Computed values

Crystal  Symmetry  System  Functional  Remark  Result
cubic Zr3MgN  Pm-3m, cubic  -  DFT-LDA  -  lowest zone-center optical phonon frequency (negative if imaginary) 177.2 cm-1
trigonal Ga2Cu2ScY  P-3m1, trigonal  -  HSEsol  -  theoretical bandgap energy 0.00 eV
monoclinic SnAuAg4  C2, monoclinic  -  HSE06 hybrid DFT  without LO-TO splitting  top zone-centre optical mode 152 cm-1
rhombohedral RuFeRb2O6  R3m, rhombohedral  -  rMS-RPBEl  doubtful: it includes the strain energy of another functional's geometry  excess enthalpy over a mechanical mixture of R-3m RbRuO3 and R-3m RbFeO3 -50.61 meV atom⁻¹
hexagonal AlB2 (aluminum diboride)  P6/mmm, hexagonal  under uniaxial strain of +1% in the [0001] direction  HISS  -  N(E) within ~0.2 eV of E_F 0.105 states/eV per atom; total energy per atom referenced to zero strain 1.198 meV atom⁻¹; applied uniaxial stress (σ > 0 for tension) 4.004 GPa
trigonal AlCo2Ge2  P-3m1, trigonal  biaxial ε_∥ = +1%, (0001) plane  DFT (PBEsol)  without LO-TO splitting  top zone-centre optical mode 346 cm-1
orthorhombic AgHSe  Aem2, orthorhombic  -  HSE06+D3(BJ)  doubtful: it relaxed to a cell whose proportions differ from the given one's by over 8%  atomic volume 19.6 Å³ per atom
tetragonal Cu2MgB2  I4/mmm, tetragonal  -  DFT (PBEsol)  -  elastic constant C33 259.1 GPa; elastic constant C44 80.26 GPa; directionally averaged bare plasma frequency 5.350 eV; unscreened plasma energy in the basal plane 5.192 eV; bare c-axis plasma frequency ω_p,c 5.652 eV; direction-averaged ρλ 10.37 10⁻¹⁶ Ω m²
monoclinic Au3Li3HF5  Cm, monoclinic  -  TASK  doubtful  orientationally averaged effective hole mass (harmonic average) 2.506 m₀
PtSSe  C2/m  +2.4% biaxial strain in the (100) plane, other dimensions held  vdW-DF-cx  -  total energy per atom referenced to zero strain 14.03 meV atom⁻¹; average in-plane normal stress (+ tensile, − compressive) 4.350 GPa
rhombohedral Sr2NF (strontium nitride fluoride)  R-3m, rhombohedral  -  mTASK  doubtful  orientationally averaged effective hole mass (harmonic average) 3.611 m₀
TeSe2  C2/m  -4.5% biaxial strain in the (100) plane, other dimensions held  PBEsol+D3(BJ)  -  total energy per atom referenced to zero strain 35.90 meV atom⁻¹; average in-plane normal stress (+ tensile, − compressive) -4.569 GPa
Sc4In2O  I4/mmm  -  MACE-MPA-0 (machine-learned potential)  -  atomic volume 20.4 Å³ per atom
tetragonal MoNb7Al4  I4/mmm, tetragonal  -  DFT-LDA  -  N(E) within ~0.4 eV of E_F 0.803 states/eV per atom
Ag2PbGeCl6  R3  -  MACE-MPA-0 (machine-learned potential)  -  lowest zone-center optical phonon frequency (negative if imaginary) 29.93 cm-1
ullmannite-type IrSbSe  P213, cubic  -  mTASK  -  theoretical bandgap energy 1.67 eV
cubic Sr2Ge (distrontium germanide)  Fm-3m, cubic  -  DFT (PBEsol)  -  K_0 30 GPa
orthorhombic Pd2YLa  Amm2, orthorhombic  -  SevenNet-0 (machine-learned potential)  -  ΔE_f -0.87 eV atom⁻¹
tetragonal AlTi4Ge  I422, tetragonal  -  SCAN+rVV10  -  atomic volume 16.4 Å³ per atom
orthorhombic CoW2Ti  Imm2, orthorhombic  -  WC  -  N(E) within ~0.2 eV of E_F 0.977 states/eV per atom; average v_F 2.837 10⁵ m/s; spin polarisation in the vicinity of the Fermi level -3.70 %; maximum local spin moment 1.171 Bohr magnetons
NiCu3In2  P-3m1  -1.2% biaxial strain in the (10-10) plane  r2SCAN meta-GGA  -  atomic volume 14.3 Å³ per atom
monoclinic Al2ZnSrO5  C2, monoclinic  -  SevenNet-0+D3(BJ) (machine-learned potential)  -  K_0 98 GPa
cubic Al4CoSc3  Im-3m, cubic  -  DFT (PBEsol)  -  atomic volume 17.2 Å³ per atom
orthorhombic Pb3GeS3Se  Pmmm, orthorhombic  -  DFT (PBEsol)  -  atomic volume 24.8 Å³ per atom